{"formula": "Na4AgCl5", "sg": "Immm, no. 71", "case": "-1% uniaxial strain along [010]", "xc": "DFT (PBE)", "energy relative to the unstrained cell [meV/atom]": 0.407, "uniaxial stress, positive in tension [GPa]": -0.444}
{"formula": "MoO3", "case": "free-standing 2D crystal", "xc": "TPSS", "electron affinity [eV]": 6.8}